Simulation summary

| compound | space group | system | method | elastic strain energy [meV per atom] | average in-plane normal stress (+ tensile, − compressive) [GPa] |
|---|---|---|---|---|---|
| trigonal Zn2CaSb2 | P-3m1 | ε_biax = -1.5% in the (0001) plane, all other strains zero | r²SCAN | 5.026 | -2.187 |
| O3-NaRhO2 | R-3m | +3% biaxial strain in the (0001) plane, other dimensions held | GGA-PBEsol | 20.81 | 10.05 |
| rutile SnO2 | P42/mnm | +4.5% biaxial strain in the (001) plane | rigid-ion Morse (force field) | 55.95 | 15.34 |
| AlB2-type TiB2 | P6/mmm | +1% biaxial strain in the (0001) plane | GGA-PBEsol | 3.572 | 6.684 |